DFT results

DFT-PBEsol predicts that tetragonal In3As2Sb (I-4m2) has a lattice constant a of 4.417 Å, a lattice constant c of 18.64 Å, a density of 5.628 g/cm³ and a mean distance to the nearest neighbour of 2.680 Å. DFT-PBEsol predicts that trigonal Na2PdC2 (P-3m1) (+2% (0001) biaxial strain) has an energy relative to the unstrained cell of 2.667 meV/atom and a mean in-plane stress, positive in tension of 1.205 GPa.